Computed values

Calculations on interstitial Cu at the Σ13 (510)[001] symmetric tilt grain boundary in rock-salt TiN (one solute atom per 0.91 nm²) with RPBE (remark: not checked against measurements) yield a segregation energy from an interstitial site in bulk TiN (negative if bound) (most stable site) of -6.74 eV.